First-principles data

A15 W was studied in PBEsol + spin-orbit coupling, where its superconducting temperature at other mu star (0.10) equals 0.00 K and its superconducting temperature at other mu star (0.16) equals 0.00 K. Sr3In11 (space group Immm) was studied in r2SCAN meta-GGA, where its superconducting temperature at other mu star (0.10) equals 1.5 K and its superconducting temperature at other mu star (0.16) equals 0.60 K. Within r2SCAN meta-GGA, LaNi2In2 (space group C2/m) is found to have a superconducting temperature at other mu star (0.10) of 0.21 K and a superconducting temperature at other mu star (0.16) of 0.00 K. Within r2SCAN meta-GGA, AuHfNi (space group I4mm) is found to have a superconducting temperature at other mu star (0.10) of 0.00 K and a superconducting temperature at other mu star (0.16) of 0.00 K. Within PBEsol + spin-orbit coupling, BaIn2Pt (space group Cmcm) is found to have a superconducting temperature at other mu star (0.10) of 0.11 K and a superconducting temperature at other mu star (0.16) of 0.00 K. half-Heusler MgCuBi (space group F-43m) was studied in r2SCAN meta-GGA, where its superconducting temperature at other mu star (0.10) equals 0.00 K and its superconducting temperature at other mu star (0.16) equals 0.00 K. L12 AlZr3 was studied in r2SCAN meta-GGA, where its superconducting temperature at other mu star (0.10) equals 1.3 K and its superconducting temperature at other mu star (0.16) equals 0.28 K. Within r2SCAN meta-GGA, YCu4Al (space group Cmmm) is found to have a superconducting temperature at other mu star (0.10) of 0.21 K and a superconducting temperature at other mu star (0.16) of 0.00 K. CHf2Sn MAX phase was studied in r2SCAN meta-GGA, where its superconducting temperature at other mu star (0.10) equals 0.90 K and its superconducting temperature at other mu star (0.16) equals 0.16 K.